First-principles data

Task: estimate the HSE06 result for Ba$_{2}$PCl (R$\bar{3}$m).
Answer: theoretical direct band gap 1.90 eV

Q: What does HSE06 give for Ra$_{2}$CeO$_{4}$ (I4/mmm)?
A: The theoretical direct band gap is 4.29 eV.